formula & case & expt. & functional & remark & result \\
\hline
R3m GeTe(11-20) on Fm-3m CaF2(111) & - & - & r²SCAN+rVV10 & - & work of separation 0.23 J/m²; shortest distance across 2.07 Å; interface dipole 0.62 eV \\
Fe substituting for Al or Ga at the AlN/GaN(0001) interface & 2.85×10¹⁴ per cm² & - & HSE06 hybrid DFT & - & energy relative to the main interface site (in place of Ga, in the interior of GaN) 0.08 eV; energy relative to the main interface site (in place of Ga, in the first atomic layer of GaN) 0.06 eV; energy relative to the main interface site (in place of Al, in the second atomic layer of AlN) 0.00 eV; energy relative to the main interface site (in place of Al, in the interior of AlN) 0.00 eV \\
Ni$_{3}$Si/Si(001) Schottky contact, with Te segregated at the interface & - & - & r2SCAN meta-GGA & - & interface energy 0.95 J/m² \\
a-Al$_{2}$O$_{3}$ with a Nb$_{3}$Si overlayer & - & - & r²SCAN with HSE06 band edges & a learned potential made the glass; doubtful & hole barrier 4.395 eV \\
NiSi(100)/Si(111) junction with W replacing Ni at the interface & 0.65×10¹⁴ per cm² & - & r2SCAN meta-GGA & the contact is strongly strained; an idealized interface; this method failed its lab check & segregation energy (from the interior of NiSi) -0.71 eV \\
R-3m AgInO2(01-12) on I4/m Ga2Te5(101) & - & - & r²SCAN+rVV10 & - & work of separation 0.81 J/m²; shortest distance across 1.90 Å; interface dipole -0.30 eV \\
RuO$_{2}$(110)/Ca$_{2}$PI(10$\bar{1}$4) Schottky contact & - & - & r²SCAN+rVV10 with HSE06 band edges & this method failed a lab check: a barrier's change between two metals on one substrate & electron barrier 0.56 eV; hole barrier 1.77 eV \\
GeS(100) covered by BiF$_{3}$(100) & - & - & r²SCAN+rVV10 & - & work of separation 0.46 J/m²; shortest distance across 2.77 Å; interface dipole 0.26 eV \\
Hf(0001) covered by AuSn(10$\bar{1}$0) & - & - & r²SCAN+rVV10 & - & work of separation 3.05 J/m²; shortest distance across 2.82 Å; contact potential -0.25 eV \\
ML h-BN/HfSiS & - & - & r²SCAN+rVV10 & - & unrelaxed work of separation 0.280 J/m²; spacing 3.364 Å; work function of the contact 4.752 eV; change of vacuum level on adding the sheet -0.187 eV \\
SiGe (Ge content 75%)/SiGe (Ge content 40.625%) grown on Si$_{0.25}$Ge$_{0.75}$(001) & - & - & HSE06+SOC & - & electron barrier from the first layer into the second -0.355 eV; hole barrier from the first layer into the second 0.203 eV; calculated first layer's gap 0.925 eV; calculated second layer's gap 0.772 eV \\
Fd-3m ZnGa2O4(111) on P42/mmc PtS(110) & - & - & r²SCAN+rVV10 & - & work of separation 1.78 J/m²; shortest distance across 2.06 Å; interface dipole -1.48 eV \\
V$_{3}$Sb(100)/CdO(100) Schottky contact & - & - & r²SCAN+rVV10 with HSE06 band edges & this method failed a lab check: a barrier's change between two metals on one substrate & electron barrier -1.22 eV; hole barrier 2.09 eV \\
tetragonal YSi$_{2}$(001)/Ge$_{3}$N$_{4}$(10$\bar{1}$0) Schottky contact & - & - & r²SCAN+rVV10 with HSE06 band edges & this method failed a lab check: a barrier's change between two metals on one substrate & electron barrier 1.40 eV; hole barrier 2.42 eV \\
Ir(111) on ZnO(10−10) (wurtzite structure) & - & Ir on ZnO: Schottky barrier for electrons 0.54 eV ((000-1) face, low-defect crystal, solvent cleaned, air-exposed, ideality factor 1.66, I-V) & r²SCAN+rVV10 with HSE06 band edges & - & electron barrier 0.56 eV \\
Ta$_{6}$S(10$\bar{1}$)/ferroelectric orthorhombic HfO$_{2}$(100) Schottky contact & - & - & r²SCAN+rVV10 with HSE06 band edges & this method failed a lab check: a barrier's change between two metals on one substrate & electron barrier 1.54 eV; hole barrier 4.50 eV \\